Calculated properties

Calculations on ordered Hf0.75Zr0.25O2 (P-4m2) (-3% biaxial (001) strain at constant perpendicular cell length) with PET-OMat-S (machine-learned potential) yield a strain energy E_s of 39.43 meV per atom and an average of the two in-plane principal stresses (tension taken as positive) of -19.84 GPa.

With SevenNet-0 (machine-learned potential), we obtain for MnFePdNi (P4mm) (+3.38% shear strain between [100] and [001]) a strain energy E_s of 2.495 meV per atom and a shear stress τ of 1.859 GPa.

Calculations on ordered Sn0.25Si0.25Ge0.5 (Pm) (uniaxially strained by -1% along [001]) with DFT-PBEsol yield a strain energy E_s of 0.992 meV per atom and an applied uniaxial stress (σ > 0 for tension) of -1.232 GPa.

Calculations on silver(I) selenide (Fm-3m) ((001)-plane biaxial strain: -1.2%) with DFT-PBE yield a strain energy E_s of 0.148 meV per atom and an average of the two in-plane principal stresses (tension taken as positive) of -0.094 GPa.

Calculations on ZnO (F-43m) (+3% uniaxial strain along [111], other dimensions held) with RPBE yield a strain energy E_s of 8.034 meV per atom and an applied uniaxial stress (σ > 0 for tension) of 6.359 GPa.

With MACE-MPA-0 (machine-learned potential), we obtain for InAlPAs (Pmm2) ((001)-plane biaxial strain: +1.5%) a strain energy E_s of 2.782 meV per atom and an average of the two in-plane principal stresses (tension taken as positive) of 1.208 GPa.

Calculations on Y3InC (Pm-3m) ((110)-plane biaxial strain: +1.2%) with DFT-PBEsol yield a strain energy E_s of 3.595 meV per atom and an average of the two in-plane principal stresses (tension taken as positive) of 2.236 GPa.

With CHGNet 0.3.0 (machine-learned potential), we obtain for Ba2SnTiO6 (P4/mmm) ((110)-plane biaxial strain: -0.5%) a strain energy E_s of 0.617 meV per atom and an average of the two in-plane principal stresses (tension taken as positive) of -1.415 GPa.

With PET-OMAD-S+D3(BJ) (machine-learned potential), we obtain for K4Li2AsP (Amm2) (-1.5% biaxial strain in the (001) plane) a strain energy E_s of 1.610 meV per atom and an average of the two in-plane principal stresses (tension taken as positive) of -0.681 GPa.

Calculations on LiAgCl2 (R-3m) (+0.8% uniaxial strain along [1-100]) with SevenNet-l3i5 (machine-learned potential) yield a strain energy E_s of 0.114 meV per atom and an applied uniaxial stress (σ > 0 for tension) of 0.229 GPa.

Calculations on Hf2TaNi2Si3 (Cm) ((001)-plane biaxial strain: -1.6%) with SevenNet-0 (machine-learned potential) yield a strain energy E_s of 5.932 meV per atom and an average of the two in-plane principal stresses (tension taken as positive) of -4.026 GPa.

Calculations on half-Heusler YNiBi ((001)-plane biaxial strain: -3%) with revPBE yield a strain energy E_s of 26.93 meV per atom and an average of the two in-plane principal stresses (tension taken as positive) of -6.638 GPa.

With PET-OMAD-S (machine-learned potential), we obtain for HgBa2Ca2Zn3O8 (P4/mmm) (+1.6% strain along the [100] axis, no transverse cell relaxation) a strain energy E_s of 1.808 meV per atom and an applied uniaxial stress (σ > 0 for tension) of 2.446 GPa.

Calculations on HfZrCN (R3m) ((0001)-plane biaxial strain: -2%) with DFT-PBE yield a strain energy E_s of 16.61 meV per atom and an average of the two in-plane principal stresses (tension taken as positive) of -11.03 GPa.

Calculations on SnGe2SiO8 (C2/m) (-0.5% uniaxial strain along [001]) with rigid-ion Morse (force field) yield a strain energy E_s of 0.234 meV per atom and an applied uniaxial stress (σ > 0 for tension) of -1.555 GPa.

With DFT-r2SCAN, we obtain for ordered Ge0.375Si0.625 (Cmm2) (uniaxially strained by -1.6% along [010]) a strain energy E_s of 2.883 meV per atom and an applied uniaxial stress (σ > 0 for tension) of -2.705 GPa.

Calculations on YInGa4Al2N8 (Pm) (uniaxially strained by +1.2% along [100]) with PET-MAD-S 1.6 (machine-learned potential) yield a strain energy E_s of 1.218 meV per atom and an applied uniaxial stress (σ > 0 for tension) of 2.675 GPa.

With PET-OMat-S (machine-learned potential), we obtain for zinc metastannate (C2/m) (+2% strain along the [010] axis, no transverse cell relaxation) a strain energy E_s of 4.071 meV per atom and an applied uniaxial stress (σ > 0 for tension) of 5.019 GPa.

With PET-OMat-S (machine-learned potential), we obtain for hexagonal tungsten mononitride (P-6m2) (+1% strain along the [1-100] axis, no transverse cell relaxation) a strain energy E_s of 2.106 meV per atom and an applied uniaxial stress (σ > 0 for tension) of 6.261 GPa.

Calculations on orthorhombic tridymite (silicon dioxide) (C2221) (uniaxially strained by +1.2% along [100]) with Tersoff (force field) yield a strain energy E_s of 0.512 meV per atom and an applied uniaxial stress (σ > 0 for tension) of 0.870 GPa.

Calculations on LiScSTe (Pmm2) ((001)-plane biaxial strain: -2%) with DFT-PBEsol yield a strain energy E_s of 7.255 meV per atom and an average of the two in-plane principal stresses (tension taken as positive) of -2.589 GPa.

Calculations on CsCl-type CuZr ((111)-plane biaxial strain: -3%) with EAM (force field) yield a strain energy E_s of 25.82 meV per atom and an average of the two in-plane principal stresses (tension taken as positive) of -8.687 GPa.

Calculations on Ru3PtRh2 (P3m1) (-3% biaxial (0001) strain at constant perpendicular cell length) with PET-OMat-S (machine-learned potential) yield a strain energy E_s of 54.90 meV per atom and an average of the two in-plane principal stresses (tension taken as positive) of -22.72 GPa.

With DFT-PBE, we obtain for Sr2InTaO6 (C2/m) (+3% biaxial (100) strain at constant perpendicular cell length) a strain energy E_s of 24.20 meV per atom and an average of the two in-plane principal stresses (tension taken as positive) of 8.792 GPa.

Calculations on TaRuCo2 (P4/mmm) (+4.5% shear strain between [001] and [110]) with PET-OMat-S (machine-learned potential) yield a strain energy E_s of 12.97 meV per atom and a shear stress τ of 7.061 GPa.

With MACE-MPA-0 (machine-learned potential), we obtain for W3MoSi8 (C2/m) (+3% biaxial strain in the (001) plane, other dimensions held) a strain energy E_s of 49.19 meV per atom and an average of the two in-plane principal stresses (tension taken as positive) of 17.85 GPa.

Calculations on CuAu-ordered Ga0.5Al0.5N ((001)-plane biaxial strain: -2%) with vdW-DF yield a strain energy E_s of 7.723 meV per atom and an average of the two in-plane principal stresses (tension taken as positive) of -5.537 GPa.

Calculations on 4H-silicon carbide (P63mc) ((0001)-plane biaxial strain: -1.5%) with MEAM (force field) yield a strain energy E_s of 9.143 meV per atom and an average of the two in-plane principal stresses (tension taken as positive) of -9.461 GPa.

With PET-OMat-S (machine-learned potential), we obtain for tantalum(V) nitride (Cmcm) ((001)-plane biaxial strain: -1.6%) a strain energy E_s of 9.918 meV per atom and an average of the two in-plane principal stresses (tension taken as positive) of -7.772 GPa.

With DFT (LDA), we obtain for Bi2Sb2S3Te3 (R3m) ((001)-plane biaxial strain: +2%) a strain energy E_s of 6.082 meV per atom and an average of the two in-plane principal stresses (tension taken as positive) of 1.718 GPa.

With PET-MAD-S 1.6+D3(BJ) (machine-learned potential), we obtain for PbSrTi2O6 (Fm-3m) (uniaxially strained by -2% along [001]) a strain energy E_s of 4.311 meV per atom and an applied uniaxial stress (σ > 0 for tension) of -5.977 GPa.

Calculations on ordered Sc0.5Al0.5N (P-3m1) (shear strain of +5.4% between the [1-100] and [0001] directions) with DFT-PBEsol yield a strain energy E_s of 14.52 meV per atom and a shear stress τ of 8.800 GPa.